PBEsol+D3(BJ) gives a neutral vacant S site (6-fold site) in LiS₂Sb [R3̄, #148] (supercell size: 48 atoms, reference: pure elements) a formation energy of 1.97 eV.
PBEsol predicts that a neutral Zr vacancy in Zr2Ir2CoNiAl2 [P-4m2] (32-atom cell, from the pure elements) has a formation energy of 3.20 eV.
r²SCAN predicts that a neutral vacant Cu site in Al₂Cu₃Y [P6/mmm, #191] (supercell size: 36 atoms, reference: pure elements) has a formation energy of 1.58 eV.
PET-MAD-S 1.6 (machine-learned potential) gives a neutral Zr vacancy in Zr4IrGa [P4/mcc] (24-atom cell, from the pure elements) a formation energy of 2.64 eV.
PBEsol gives a neutral Ru-on-Al antisite (14-fold site) in RuRh2Al3 [P4/mmm] (24-atom cell, from the pure elements) a formation energy of 3.06 eV.
SOGGA gives a neutral vacant Nb site in Ba₃Nb₂O₉Y [P3̄m1, #164] (supercell size: 30 atoms, reference: pure elements) (remark: doubtful: it includes the strain energy of another functional's geometry) a formation energy of 12.19 eV.
PBEsol predicts that a neutral O vacancy in scheelite-type YVO4 [I41/a] (24-atom cell, from the pure elements) has a formation energy of 5.39 eV.
r²SCAN gives a neutral vacant Sn site in RuSn₂Zr₆ [P6̄2m, #189] (supercell size: 27 atoms, reference: pure elements) a formation energy of 3.58 eV.
HSE06 gives neutral interstitial Rh in Ge₆Lu₄Rh₇ [Im3̄m, #229] (supercell size: 34 atoms, reference: pure elements) (remark: doubtful: it includes the strain energy of another functional's geometry) a formation energy of 2.42 eV.
PBEsol predicts that a neutral N vacancy (site 2 of 4) in InGaN2 [Cc] (32-atom cell, from the pure elements) has a formation energy of 2.76 eV.
r2SCAN+D3(BJ)-ATM predicts that a neutral H interstitial in YInSe3 [P3m1] (35-atom cell, from the pure elements) (remark: doubtful: it includes the strain energy of another functional's geometry) has a formation energy of 1.07 eV.
PBEsol predicts that neutral Hf on the Ni site (site 2 of 3) in CaHf₂Ni₉ [R3̄m, #166] (supercell size: 36 atoms, reference: pure elements) has a formation energy of -0.72 eV.